DFT results

Task: estimate the GGA-PBEsol result for Ta2NbWRu2 [Cmmm] (at 5 GPa) (remark: without LO-TO splitting).
Answer: top zone-centre optical mode 250 1/cm

Q: What does r2SCAN+rVV10 give for YSc2In3Te6 [C2/m]?
A: The atomic volume is 31 Å3/atom.

Task: estimate the GGA-PBEsol result for Rh5Ni [P4/mmm] (-2% uniaxial strain along [001]).
Answer: average DOS within approximately ±0.2 eV of the Fermi level 1.409 states/eV per atom, E(ε) − E(0) 4.091 meV per atom and stress along the uniaxial loading direction (positive for tension) -5.291 GPa

Q: What does rVV10 give for CrAlSe₃ [No. 36]?
A: The conduction-band effective mass is 0.76 m0.